a-SiO2 (4.1 OH/nm²), Hf atom (in a molecule with no bond to the surface; bonded to 2 Cl and 10 C) of intact adsorbed HfCp2Cl2, surface concentration Γ = 0.69 nm⁻² by r²SCAN ΔSCF on r²SCAN+rVV10 geometries (remark: its lab check passed, but had no case like this; one small patch, and a learned potential made the glass; the surface is metastable, as it has a lower form; its calibration, in a metal, may not carry over; less sure for a transition metal in a compound) → EB(Hf 4f7/2) (adsorbate-free surface E_vac = 0, calibrated to one experimental line) 21.96 eV
bare m-HfO2(-111) surface, surface Hf atom (bonded to 6 O, and to C of the adsorbate; 0.9 Å below the adsorbate-free surface's top heavy atom) beside intact adsorbed AlMe2Cl, surface concentration Γ = 0.76 nm⁻² by PBEsol ΔSCF on r²SCAN+rVV10 geometries (remark: its lab check passed, but had no case like this; its calibration, in a metal, may not carry over; less sure for a transition metal in a compound) → EB(Hf 4f7/2) (adsorbate-free surface E_vac = 0, calibrated to one experimental line) 21.40 eV
ZrO2(-111) (monoclinic, hydroxylated, bridging OH at 4.5 nm⁻²), Hf atom (in C12H33HfN4; bonded to 4 N, and to 2 O of the surface) of reacted Hf(NEtMe)4 (turned into C12H33HfN4 (with H from the slab, on O and Zr)), surface concentration Γ = 0.75 nm⁻² by HSE06 ΔSCF on r²SCAN+rVV10 geometries (remark: its lab check passed, but had no case like this; its calibration, in a metal, may not carry over; other products may be lower; less sure for a transition metal in a compound) → EB(Hf 4f7/2) (adsorbate-free surface E_vac = 0, calibrated to one experimental line) 20.71 eV
Mo(110)-(2×1)-O (θ = 1/2, 3-fold hollow sites), Hf atom (in Cl3Hf; bonded to 3 Cl, and to 2 O of the surface) of reacted HfCl4 (split into Cl3Hf (on Mo and O) and Cl (on Mo)), surface concentration Γ = 0.89 nm⁻² by PBEsol ΔSCF on r²SCAN+rVV10 geometries (remark: its lab check passed, but had no case like this; its calibration, in a metal, may not carry over; other products may be lower; less sure for a transition metal in a compound) → Hf 4f7/2 binding energy (referenced to the Fermi level, calibrated to one measured line) 16.17 eV
Si0.5Ge0.5(100) with Si–OH and Ge–H on every dimer, alternating sides along the dimer row, Hf atom (in C6H18HfN3; bonded to 3 N, and to O of the surface) of the adsorbed product of the step O-H* + Hf(NMe2)4 → O-Hf(NMe2)3* + HNMe2, surface concentration Γ = 0.82 nm⁻² by PBEsol ΔSCF on r²SCAN+rVV10 geometries (remark: its lab check passed, but had no case like this; one random arrangement of the alloy; its calibration, in a metal, may not carry over; the product may have lower forms; less sure for a transition metal in a compound) → EB(Hf 4f7/2) (adsorbate-free surface E_vac = 0, calibrated to one experimental line) 19.43 eV
Cl-terminated Si(100)-(2×1) (one Cl per dimer atom), Hf atom (in Br3Hf; bonded to 3 Br, and to Cl of the surface) of reacted HfBr4 (split into Br3ClHf (with Cl from the slab, with no bond to the surface) and Br (on Si)), surface concentration Γ = 0.85 nm⁻² by PBEsol ΔSCF on r²SCAN+rVV10 geometries (remark: its lab check passed, but had no case like this; its calibration, in a metal, may not carry over; other products may be lower; less sure for a transition metal in a compound) → EB(Hf 4f7/2) (adsorbate-free surface E_vac = 0, calibrated to one experimental line) 22.49 eV